Computed values

Calculations on the initial uptake of tetrakis(dimethylamido)hafnium after the inhibitor aniline (100 Pa; a layer with a one-molecule gap in each cell wherever it stays) on bare W(110) versus amorphous Si2N2O with 1.7 NH2, 3.4 OH and 3.4 NH per nm² (partial pressure of the precursor: 10 Pa) with transition-state theory on optB88-vdW//r²SCAN+rVV10 (no better than guessing on published processes) (remark: r2SCAN+rVV10 missed its lab check on sticking probabilities; first steps on ideal surfaces, not a film's selectivity; one patch of a glass that a learned potential made; the slab has a lower form; this approach missed its lab check on selectivity; uptake on W(110) may be too high) yield a log10 of the uptake rate ratio of W(110) to Si2N2O at 150 °C of 0.0, a log10 of the uptake rate ratio of W(110) to Si2N2O at 250 °C of 0.9 and a log10 of the uptake rate ratio of W(110) to Si2N2O at 350 °C of 2.8.